DFT results

## C2/c Nb2O5(100) on Pnma YScO3(110)
r2SCAN+rVV10 with HSE06 band edges results
valence band step from YScO3 to Nb2O5: -0.847 eV
conduction band step from YScO3 to Nb2O5: -3.04 eV

## Bi2Te2Se on GeI2
r2SCAN+rVV10 with HSE06 band edges results
remark: this method failed a lab check: barrier for holes
valence band step from Bi2Te2Se to GeI2: -0.623 eV